{"compound": "ordered GeSb2Se0.5Te3.5", "space_group": "Cm, monoclinic", "system": "two-dimensional (2D) nanosheet, layer number N = 1", "method": "HSE06 hybrid DFT", "remark": "doubtful", "ionization potential [eV]": 4.73}